Within ωB97M-V//r2SCAN+rVV10, the reaction MoCp2H2 → MoH(C5H5)2* + H* (MoCp2H2 = bis(cyclopentadienyl)dihydridomolybdenum) on amorphous HfO2 surface bearing 6.7 OH groups per nm² (cell footprint 1.19 nm²) (remark: r2SCAN+rVV10 missed its lab check on barriers; from a constrained structure, not a true saddle; one patch of a glass that a learned potential made) is found to have an ETS − EIS, with the adsorbed state as initial state (IS) of 2.62 eV and a saddle-point energy relative to the isolated reactants of 1.09 eV.